Na2ZnSnS4 (I-42m)
functional: PBEsol
mean electronic relative permittivity: 4.730
long-wavelength refractive index (mean over directions): 2.175